Q: What does r²SCAN on HSE06 geometries give for interstitial Cu (Cu_i) in α-aluminum oxide (charge 0, spin 1/2, about C1 symmetry, nucleus: Al with 5 O at 1.79 to 2.21 Å and 1 Cu at 2.12 Å, with the most spin) (remark: this charge is never the stable one; the isotropic part lacks core polarization)?
A: The ²⁷Al isotropic hyperfine coupling constant is 1035 MHz and the axial part b of the aluminum-27 hyperfine interaction (A∥ = A_iso + 2b) is 28.5 MHz.